First-principles data

a-Ga-Zn-O (cation ratio Ga:Zn = 1:5), Zn atom (bonded to 4 O; to 3 O without the defect; 3.24 Å from the defect) at an O vacancy holding one H (charge +1; as H on metal; the missing O was bonded to 4 Zn; nearest metals Zn at 1.7 Å, Zn at 2.1 Å, Zn at 2.8 Å, Zn at 3.2 Å and Zn at 3.6 Å) | DFT-r2SCAN (remark: not checked against measurements; a learned potential made the glass; includes a lasting rearrangement of the glass; without the cell's charged background, about 0.2 eV higher per unit of positive charge; with the core hole its sign may differ) | initial-state Zn 1s binding-energy shift (relative to its element's mean in the defect-free film) 0.62 eV | initial-state Zn 1s binding-energy shift (relative to the same atom without the defect) 0.12 eV
amorphous indium gallium zinc oxide with an atomic ratio of In:Ga:Zn = 2:1:3, Zn atom (bonded to 4 O; 2.11 Å from the defect) at an O vacancy (charge +2; the missing O was bonded to 2 In and 1 Zn; nearest metals Zn at 2.1 Å, In at 2.2 Å, In at 2.3 Å, In at 3.3 Å and Zn at 3.5 Å) | DFT-r2SCAN (remark: not checked against measurements; a learned potential made the glass; without the cell's charged background, about 0.2 eV higher per unit of positive charge; with the core hole its sign may differ) | initial-state Zn 1s binding-energy shift (relative to its element's mean in the defect-free film) 0.68 eV | initial-state Zn 1s binding-energy shift (relative to the same atom without the defect) 0.77 eV
InGaZnO₄ in the amorphous state, Zn atom (bonded to 5 O; to 6 O without the defect; 3.80 Å from the defect) at interstitial H (charge +1; as a hydroxyl; nearest metals Zn at 2.5 Å, In at 2.6 Å, Ga at 3.0 Å, In at 3.0 Å and In at 3.2 Å) | DFT-r2SCAN (remark: not checked against measurements; a learned potential made the glass; includes a lasting rearrangement of the glass; without the cell's charged background, about 0.2 eV higher per unit of positive charge; with the core hole its sign may differ) | initial-state Zn 1s binding-energy shift (relative to its element's mean in the defect-free film) -0.28 eV | initial-state Zn 1s binding-energy shift (relative to the same atom without the defect) 0.20 eV
amorphous In-Ga-Zn oxide (In:Ga:Zn = 2:1:1), Zn atom (bonded to 4 O; 2.42 Å from the defect) at interstitial H (charge +1; as a hydroxyl; nearest metals Zn at 2.2 Å, Ga at 2.4 Å, Zn at 2.4 Å, In at 2.6 Å and In at 2.8 Å) | DFT-r2SCAN (remark: not checked against measurements; a learned potential made the glass; without the cell's charged background, about 0.2 eV higher per unit of positive charge; with the core hole its sign may differ) | initial-state Zn 1s binding-energy shift (relative to its element's mean in the defect-free film) 0.10 eV | initial-state Zn 1s binding-energy shift (relative to the same atom without the defect) 0.40 eV
a-In-Zn-O (cation ratio In:Zn = 1:5), Zn atom (bonded to 4 O; 2.39 Å from the defect) at interstitial H (charge -1; as a hydroxyl; nearest metals Zn at 2.4 Å, Zn at 2.5 Å, In at 2.6 Å, Zn at 2.7 Å and In at 2.9 Å) | DFT-r2SCAN (remark: not checked against measurements; a learned potential made the glass; it may ionize in a larger cell; metals trap two of the electrons, and in HSE06 such forms are almost never as stable as charge +1; without the cell's charged background, about 0.2 eV higher per unit of positive charge; with the core hole its sign may differ) | initial-state Zn 1s binding-energy shift (relative to its element's mean in the defect-free film) -0.14 eV | initial-state Zn 1s binding-energy shift (relative to the same atom without the defect) -0.39 eV
amorphous indium gallium zinc oxide with an atomic ratio of In:Ga:Zn = 1:1:2, Zn atom (bonded to 4 O; 3.18 Å from the defect) at an O vacancy (charge +2; the missing O was bonded to 2 In and 2 Zn; nearest metals Zn at 1.7 Å, In at 2.6 Å, Ga at 3.0 Å, Zn at 3.1 Å and Zn at 3.2 Å) | DFT-r2SCAN (remark: not checked against measurements; a learned potential made the glass; includes a lasting rearrangement of the glass; without the cell's charged background, about 0.2 eV higher per unit of positive charge; with the core hole its sign may differ) | initial-state Zn 1s binding-energy shift (relative to its element's mean in the defect-free film) 0.29 eV | initial-state Zn 1s binding-energy shift (relative to the same atom without the defect) 0.07 eV
a-In-Zn-O (cation ratio In:Zn = 1:1), Zn atom (bonded to 4 O; 3.92 Å from the defect) at interstitial H (charge -1; as H on metal; nearest metals Zn at 1.7 Å, Zn at 1.8 Å, In at 2.8 Å, Zn at 2.9 Å and Zn at 3.1 Å) | DFT-r2SCAN (remark: not checked against measurements; a learned potential made the glass; usually not the lowest form at this charge; without the cell's charged background, about 0.2 eV higher per unit of positive charge; with the core hole its sign may differ) | initial-state Zn 1s binding-energy shift (relative to its element's mean in the defect-free film) 0.43 eV | initial-state Zn 1s binding-energy shift (relative to the same atom without the defect) -0.11 eV
amorphous indium gallium zinc oxide with an atomic ratio of In:Ga:Zn = 5:1:3, Zn atom (bonded to 4 O; 2.89 Å from the defect) at interstitial H (charge -1; as a hydroxyl; nearest metals Zn at 2.4 Å, In at 2.6 Å, Zn at 2.6 Å, In at 2.7 Å and Zn at 2.9 Å) | DFT-r2SCAN (remark: not checked against measurements; a learned potential made the glass; it may ionize in a larger cell; metals trap two of the electrons, and in HSE06 such forms are almost never as stable as charge +1; includes a lasting rearrangement of the glass; without the cell's charged background, about 0.2 eV higher per unit of positive charge; with the core hole its sign may differ) | initial-state Zn 1s binding-energy shift (relative to its element's mean in the defect-free film) -0.03 eV | initial-state Zn 1s binding-energy shift (relative to the same atom without the defect) 0.11 eV
amorphous indium gallium zinc oxide with an atomic ratio of In:Ga:Zn = 1:3:6, Zn atom (bonded to 4 O; to 5 O without the defect; 3.48 Å from the defect) at an O vacancy (charge +2; the missing O was bonded to 1 In and 2 Zn; nearest metals In at 2.1 Å, Zn at 2.3 Å, Zn at 3.0 Å, Ga at 3.3 Å and Zn at 3.4 Å) | DFT-r2SCAN (remark: not checked against measurements; a learned potential made the glass; without the cell's charged background, about 0.2 eV higher per unit of positive charge; with the core hole its sign may differ) | initial-state Zn 1s binding-energy shift (relative to its element's mean in the defect-free film) -0.33 eV | initial-state Zn 1s binding-energy shift (relative to the same atom without the defect) 0.26 eV
amorphous indium gallium zinc oxide with an atomic ratio of In:Ga:Zn = 3:1:1, Zn atom (neighbours O at 1.94, 2.00 and 2.00 Å; H at 1.93 Å; nearest metal In at 3.09 Å; 1.93 Å from the defect) at an O vacancy holding one H (charge +1; as H on metal; the missing O was bonded to 2 In and 2 Zn; nearest metals Zn at 2.0 Å, In at 2.1 Å, In at 2.4 Å, Zn at 2.6 Å and Zn at 3.1 Å) | DFT-r2SCAN (remark: not checked against measurements; a learned potential made the glass; without the cell's charged background, about 0.2 eV higher per unit of positive charge; with the core hole its sign may differ) | initial-state Zn 1s binding-energy shift (relative to its element's mean in the defect-free film) 0.53 eV | initial-state Zn 1s binding-energy shift (relative to the same atom without the defect) 0.68 eV
amorphous indium gallium zinc oxide with an atomic ratio of In:Ga:Zn = 1:1:4, Zn atom (bonded to 4 O and 1 H; to 4 O without the defect; 2.17 Å from the defect) at interstitial H (charge -1; as H on metal; nearest metals Zn at 1.7 Å, Zn at 1.8 Å, Zn at 2.2 Å, Zn at 2.7 Å and Zn at 2.9 Å) | DFT-r2SCAN (remark: not checked against measurements; a learned potential made the glass; usually not the lowest form at this charge; without the cell's charged background, about 0.2 eV higher per unit of positive charge; with the core hole its sign may differ) | initial-state Zn 1s binding-energy shift (relative to its element's mean in the defect-free film) 0.23 eV | initial-state Zn 1s binding-energy shift (relative to the same atom without the defect) -0.07 eV
amorphous In-Ga-Zn oxide (In:Ga:Zn = 2:2:1), Zn atom (bonded to 5 O; to 6 O without the defect; 2.67 Å from the defect) at interstitial H (charge -1; as a hydroxyl; nearest metals Zn at 2.3 Å, Zn at 2.4 Å, Ga at 2.7 Å, Zn at 2.7 Å and Ga at 2.7 Å) | DFT-r2SCAN (remark: not checked against measurements; a learned potential made the glass; the structure isn't a minimum in HSE06; metals trap two of the electrons, and in HSE06 such forms are almost never as stable as charge +1; without the cell's charged background, about 0.2 eV higher per unit of positive charge; with the core hole its sign may differ) | initial-state Zn 1s binding-energy shift (relative to its element's mean in the defect-free film) 0.19 eV | initial-state Zn 1s binding-energy shift (relative to the same atom without the defect) 0.27 eV
amorphous indium gallium zinc oxide with an atomic ratio of In:Ga:Zn = 4:1:1, Zn atom (bonded to 4 O; 2.48 Å from the defect) at interstitial H (charge -1; as a hydroxyl; nearest metals In at 2.4 Å, Zn at 2.5 Å, In at 2.5 Å, In at 2.8 Å and In at 2.9 Å) | DFT-r2SCAN (remark: not checked against measurements; a learned potential made the glass; metals trap two of the electrons, and in HSE06 such forms are almost never as stable as charge +1; includes a lasting rearrangement of the glass; without the cell's charged background, about 0.2 eV higher per unit of positive charge; with the core hole its sign may differ) | initial-state Zn 1s binding-energy shift (relative to its element's mean in the defect-free film) 0.30 eV | initial-state Zn 1s binding-energy shift (relative to the same atom without the defect) 0.04 eV
amorphous In-Zn oxide (In:Zn = 1:3), Zn atom (bonded to 4 O; 2.60 Å from the defect) at interstitial H (charge -1; as a hydroxyl; nearest metals Zn at 2.4 Å, Zn at 2.5 Å, Zn at 2.6 Å, Zn at 2.6 Å and Zn at 2.7 Å) | DFT-r2SCAN (remark: not checked against measurements; a learned potential made the glass; it may ionize in a larger cell; metals trap two of the electrons, and in HSE06 such forms are almost never as stable as charge +1; without the cell's charged background, about 0.2 eV higher per unit of positive charge; with the core hole its sign may differ) | initial-state Zn 1s binding-energy shift (relative to its element's mean in the defect-free film) 0.50 eV | initial-state Zn 1s binding-energy shift (relative to the same atom without the defect) 0.41 eV
amorphous In-Ga-Zn oxide (In:Ga:Zn = 2:1:2), Zn atom (bonded to 4 O; 3.20 Å from the defect) at interstitial H (charge +1; as a hydroxyl; nearest metals Zn at 2.5 Å, Zn at 2.6 Å, In at 2.8 Å, Zn at 2.9 Å and Zn at 3.0 Å) | DFT-r2SCAN (remark: not checked against measurements; a learned potential made the glass; without the cell's charged background, about 0.2 eV higher per unit of positive charge; with the core hole its sign may differ) | initial-state Zn 1s binding-energy shift (relative to its element's mean in the defect-free film) 0.41 eV | initial-state Zn 1s binding-energy shift (relative to the same atom without the defect) -0.02 eV
amorphous indium gallium zinc oxide with an atomic ratio of In:Ga:Zn = 10:1:1, Zn atom (bonded to 4 O; 2.52 Å from the defect) at interstitial H (charge -1; as a hydroxyl; nearest metals Zn at 2.5 Å, In at 2.6 Å, In at 2.7 Å, In at 3.4 Å and In at 3.6 Å) | DFT-r2SCAN (remark: not checked against measurements; a learned potential made the glass; it may ionize in a larger cell; metals trap two of the electrons, and in HSE06 such forms are almost never as stable as charge +1; includes a lasting rearrangement of the glass; without the cell's charged background, about 0.2 eV higher per unit of positive charge; with the core hole its sign may differ) | initial-state Zn 1s binding-energy shift (relative to its element's mean in the defect-free film) 0.16 eV | initial-state Zn 1s binding-energy shift (relative to the same atom without the defect) 0.07 eV
amorphous indium gallium zinc oxide with an atomic ratio of In:Ga:Zn = 3:1:2, Zn atom (bonded to 4 O; 3.63 Å from the defect) at interstitial H (charge +1; as a hydroxyl; nearest metals Zn at 2.4 Å, In at 2.5 Å, Ga at 2.6 Å, Ga at 2.9 Å and In at 2.9 Å) | DFT-r2SCAN (remark: not checked against measurements; a learned potential made the glass; includes a lasting rearrangement of the glass; without the cell's charged background, about 0.2 eV higher per unit of positive charge; with the core hole its sign may differ) | initial-state Zn 1s binding-energy shift (relative to its element's mean in the defect-free film) 0.26 eV | initial-state Zn 1s binding-energy shift (relative to the same atom without the defect) 0.07 eV
amorphous indium gallium zinc oxide with an atomic ratio of In:Ga:Zn = 5:1:6, Zn atom (bonded to 4 O; 3.38 Å from the defect) at an O vacancy holding one H (charge +1; as H on metal; the missing O was bonded to 1 In and 3 Zn; nearest metals Zn at 1.8 Å, In at 2.1 Å, Zn at 2.4 Å, Zn at 2.4 Å and In at 3.6 Å) | DFT-r2SCAN (remark: not checked against measurements; a learned potential made the glass; without the cell's charged background, about 0.2 eV higher per unit of positive charge; with the core hole its sign may differ) | initial-state Zn 1s binding-energy shift (relative to its element's mean in the defect-free film) 0.01 eV | initial-state Zn 1s binding-energy shift (relative to the same atom without the defect) 0.02 eV
a-Ga-Zn-O (cation ratio Ga:Zn = 1:2), Zn atom (neighbours O at 1.91, 1.92, 1.98 and 2.31 Å; nearest metal Ga at 2.78 Å; 2.52 Å from the defect) at an O vacancy (charge +2; the missing O was bonded to 1 Ga and 2 Zn; nearest metals Zn at 2.5 Å, Zn at 2.5 Å, Ga at 2.9 Å, Ga at 3.1 Å and Ga at 3.4 Å) | DFT-r2SCAN (remark: not checked against measurements; a learned potential made the glass; includes a lasting rearrangement of the glass; without the cell's charged background, about 0.2 eV higher per unit of positive charge; with the core hole its sign may differ) | initial-state Zn 1s binding-energy shift (relative to its element's mean in the defect-free film) 0.66 eV | initial-state Zn 1s binding-energy shift (relative to the same atom without the defect) 0.86 eV
amorphous indium gallium zinc oxide with an atomic ratio of In:Ga:Zn = 4:2:3, Zn atom (bonded to 4 O; 2.42 Å from the defect) at interstitial H (charge +1; as a hydroxyl; nearest metals Zn at 2.3 Å, Zn at 2.4 Å, In at 2.7 Å, In at 2.8 Å and Ga at 2.9 Å) | DFT-r2SCAN (remark: not checked against measurements; a learned potential made the glass; the structure isn't a minimum in HSE06; includes a lasting rearrangement of the glass; without the cell's charged background, about 0.2 eV higher per unit of positive charge; with the core hole its sign may differ) | initial-state Zn 1s binding-energy shift (relative to its element's mean in the defect-free film) -0.13 eV | initial-state Zn 1s binding-energy shift (relative to the same atom without the defect) -0.08 eV
amorphous indium gallium zinc oxide with an atomic ratio of In:Ga:Zn = 1:2:1, Zn atom (bonded to 4 O; 3.69 Å from the defect) at interstitial H (charge -1; as H on metal; nearest metals Ga at 1.7 Å, In at 2.1 Å, In at 2.4 Å, Zn at 2.8 Å and In at 3.0 Å) | DFT-r2SCAN (remark: not checked against measurements; a learned potential made the glass; usually not the lowest form at this charge; includes a lasting rearrangement of the glass; without the cell's charged background, about 0.2 eV higher per unit of positive charge; with the core hole its sign may differ) | initial-state Zn 1s binding-energy shift (relative to its element's mean in the defect-free film) 0.05 eV | initial-state Zn 1s binding-energy shift (relative to the same atom without the defect) -0.27 eV
a-In-Zn-O (cation ratio In:Zn = 5:1), Zn atom (bonded to 4 O; 2.68 Å from the defect) at an O vacancy (charge +2; the missing O was bonded to 1 In and 2 Zn; nearest metals In at 2.4 Å, Zn at 2.4 Å, Zn at 2.7 Å, In at 3.6 Å and In at 3.7 Å) | DFT-r2SCAN (remark: not checked against measurements; a learned potential made the glass; without the cell's charged background, about 0.2 eV higher per unit of positive charge; with the core hole its sign may differ) | initial-state Zn 1s binding-energy shift (relative to its element's mean in the defect-free film) 0.38 eV | initial-state Zn 1s binding-energy shift (relative to the same atom without the defect) 0.47 eV
a-In-Zn-O (cation ratio In:Zn = 1:2), Zn atom (neighbours O at 1.95, 2.03, 2.04 and 2.49 Å; H at 1.69 Å; nearest metal In at 2.89 Å; 1.69 Å from the defect) at interstitial H (charge -1; as H on metal; nearest metals Zn at 1.7 Å, Zn at 1.8 Å, In at 2.1 Å, Zn at 3.1 Å and Zn at 3.7 Å) | DFT-r2SCAN (remark: not checked against measurements; a learned potential made the glass; usually not the lowest form at this charge; without the cell's charged background, about 0.2 eV higher per unit of positive charge; with the core hole its sign may differ) | initial-state Zn 1s binding-energy shift (relative to its element's mean in the defect-free film) 0.40 eV | initial-state Zn 1s binding-energy shift (relative to the same atom without the defect) -0.08 eV